Simulation summary

| formula | symmetry | functional | result |
|---|---|---|---|
| Nd2Hf2O5S2 | I4/mmm | DFT (r2SCAN) | hole effective mass in the ab plane 0.47 m0 |
| ordered AgAlSe0.5S1.5 | C2 | DFT (r2SCAN) | shear modulus μ 19.4 GPa; Young's modulus 53.1 GPa; Poisson's ratio 0.37; mass per unit volume 4.19 g cm⁻³; bulk modulus 66.4 GPa; A^U 0.67 |
| Ir2ZnSn2 | Immm | DFT (r2SCAN) | DOS at E_F 0.38 per eV per atom |
| CoFeCrO4 | P4122 | r2SCAN+U | n-type DOS effective mass 3.7 m0; effective density of states in the conduction band at 300 K 1.8e+20 cm⁻³; separation between the lowest conduction band and the next one of the same spin 0.01 eV; energy of the opposite-spin conduction band minimum above the CBM 1.11 eV; hole effective mass 6.6 m0; m_h* (DOS) 4.3 m0 |